Formula  Space group  Method  Result
Sr(NH3)2Br2  C2/m  r2SCAN+rVV10  computed Eg 4.9 eV
Cu2HgSiTe2Se2  C2  r2SCAN+rVV10  DOS-weighted average of E − E_VBM over occupied Te 5s states -11.89 eV; Te 5p electron count per atom (filled states) 4.5; DOS-weighted average of E − E_VBM over occupied Te 5p states -3.37 eV; Se 4p electron count per atom (filled states) 4.7; DOS-weighted average of E − E_VBM over occupied Se 4p states -3.96 eV
BiMg30MnO32  P4/mmm  r2SCAN+U  mean Bader basin volume V_Bader of Bi 17.9 Å^3; mean Bader basin volume V_Bader of Mg 4.6 Å^3; mean Bader basin volume V_Bader of Mn 9.2 Å^3; mean Bader basin volume V_Bader of O 14.3 Å^3
Cs2UNpS4  P2/m  HSE  computed Eg 0.5 eV